Crystal, Space group, System, Theory, Remark, Result
α-SiO2 (cristobalite) (101) functionalized with 4.9 NH2 groups per nm², -, "etch step (*O)2SiF2 + HF(g) → (*O)SiF3 + *OH (HF breaking the Si-O back bond; once the site has reacted with 1 HF), lateral cell size: 1.63 nm²", RPBE//r2SCAN+rVV10, "not checked against measurements; the surface is metastable, as it has a lower form", initial-state adsorption energy Ead (negative for binding) -0.30 eV; product energy relative to the separated reactants 0.51 eV; reaction energy from separated reactants to product at the most favorable site found -0.27 eV
gas-phase dissociative ionization e⁻ + VCl3(NHtBu) → VCl3 + NHtBu⁺ (rearranged) + 2 e⁻, -, -, ωB97M-V//ωB97X-D3(BJ), not checked against measurements, thermodynamic threshold energy at 0 K 7.67 eV
Si2H6 on Si-terminated TaSi2(10-12) with 9.2 Cl atoms per nm² preadsorbed, -, periodic surface cell of 1.53 square nanometres, rev-vdW-DF2, "may include a further rebuilding of the surface; the layer is metastable; a rough estimate, and no saddle", "adlayer penetration energy, referenced to the gas-phase molecule 1.28 eV"
hexagonal La2O3, P-3m1, "Hf on La's site next to a vacancy of La, charge -1, spin 1/2, about C1 symmetry, nucleus: La with 7 O at 2.35 to 2.77 Å, 2.5 Å from the atom with the most spin", PBEsol on HSE06 geometries, this charge is never the stable one; not fully relaxed, N↑ − N↓ in the atom's Voronoi cell 0.014 electrons
a Si dangling bond (backed by two Si and one O) near the interface of HfO2 on Si(001), -, "0.4 Å into the Si from interface 1, the upper (001) face of Si against HfO2, total charge 0, reaction: Si-H + H2O → Si-OH + H2", hybrid DFT (HSE06), one path at one site in one model; the reactants have a lower arrangement; the start differs between HSE06 and r2SCAN; not checked against measurements, ETS − EIS 1.57 eV; energy of the final state relative to the initial state -0.49 eV
monoclinic ZrO2, P21/c, "Ca on Zr's site, charge -1, spin 1/2, about C1 symmetry, nucleus: Zr with 7 O at 2.04 to 2.24 Å, 2.12 Å from the atom with the most spin", hybrid DFT (HSE06), this charge is never the stable one, quadrupolar coupling constant of ⁹¹Zr -10.1 MHz; quadrupolar asymmetry parameter ηQ 0.78; N↑ − N↓ in the atom's Voronoi cell -0.015 electrons; site-projected net spin of s character (PAW sphere) -0.003 electrons; local p-channel spin population (PAW-sphere projection) -0.001 electrons; atomic d spin population ρd (PAW sphere) -0.013 electrons
conversion of NH2OH and SiH(OH)(SiH3)2 to Si(OH)(ONH2)(SiH3)2 and H2 in an aqueous medium, -, "in pure water, 1 M undissociated molecules, continuum solvation only", ωB97M-V/C-PCM//B3LYP-D4, checked against only a few measurements, ΔG of reaction (25 °C) -70.6 kJ mol⁻¹
CuCl(110), -, "reaction Cu(NMe3)* + NMe3(g) → Cu(NMe3)2* at a top Cu atom (originally bonded to 3 Cl), in-plane supercell area: 1.60 nm2", rev-vdW-DF2//r2SCAN+rVV10, "not checked against measurements; the whole slab distorted, so it may not be the real surface", ligand uptake energy (negative = exothermic) -0.64 eV